{"formula": "Pt2Rh6Co", "sg": "C2/m", "xc": "r²SCAN", "electrons per atom (filled shells, Co 3d)": 7.5, "band centre from the Fermi level (filled shells, Co 3d) [eV]": -2.97, "electrons per atom (filled shells, Rh 4d)": 8.2, "band centre from the Fermi level (filled shells, Rh 4d) [eV]": -2.99, "electrons per atom (filled shells, Pt 5d)": 8.9, "band centre from the Fermi level (filled shells, Pt 5d) [eV]": -3.77}
{"formula": "NpMnRa2O6", "sg": "Fm-3m", "xc": "r2SCAN+U", "electrons per atom (filled shells, O 2p)": 4.9, "band centre from the valence band top (filled shells, O 2p) [eV]": -2.76}
{"formula": "K2BaInAs2", "sg": "Pmc21", "xc": "r2SCAN+rVV10", "electrons per atom (filled shells, K 3p)": 6.0, "band centre from the Fermi level (filled shells, K 3p) [eV]": -15.66, "electrons per atom (filled shells, Ba 5p)": 6.0, "band centre from the Fermi level (filled shells, Ba 5p) [eV]": -13.77, "electrons per atom (filled shells, In 5s)": 1.3, "band centre from the Fermi level (filled shells, In 5s) [eV]": -5.65}
{"formula": "SnPd15Mg4", "sg": "P4/mmm", "xc": "r²SCAN", "electrons per atom (filled shells, Pd 4d)": 9.4, "band centre from the Fermi level (filled shells, Pd 4d) [eV]": -2.57, "electrons per atom (filled shells, Sn 5s)": 1.4, "band centre from the Fermi level (filled shells, Sn 5s) [eV]": -7.49, "electrons per atom (filled shells, Sn 5p)": 2.4, "band centre from the Fermi level (filled shells, Sn 5p) [eV]": -4.24}